[r2SCAN+rVV10] triclinic SbCNS₃F₆ in #2: ρ_calc = 3.18 g/cc, energy above the convex hull of competing phases = 87 meV per atom, cohesive energy Ec = 3.85 eV/atom
[r²SCAN] LiF in Fm-3m: K0 = 78 GPa; vs experiment: bulk modulus 67.1 GPa (NaCl structure, 298 K, adiabatic)
[r2SCAN+U] monoclinic La₂Cu₂O₅ in #9: max. atomic moment = 0.62 μ_B, magnetisation μ0M = 0.00 T, E(lowest non-FM order) − E(FM) = -80 meV per magnetic atom
[r2SCAN+rVV10] trigonal BiTeF in #156: ρ_calc = 7.94 g/cc, energy above the convex hull of competing phases = 95 meV per atom, cohesive energy Ec = 3.19 eV/atom
[r²SCAN] trigonal Zn₃TiO₅ in #165: calculated smallest direct gap = 1.69 eV
[r2SCAN+rVV10] Bi2CrS4 in C2/m: atomic volume = 21.4 Å^3/atom
[r2SCAN+U] orthorhombic SrCu₂O₃ in #65 (remark: not an altermagnet): maximum spin polarization of the current over all directions = 0.00 %, maximum altermagnetic spin splitting = 0.00 eV, average altermagnetic spin splitting = 0.000 eV
[r2SCAN+D4] LiGa4GeSb3 in P-42m: magnetic moment per atom = 0.00 μ_B/atom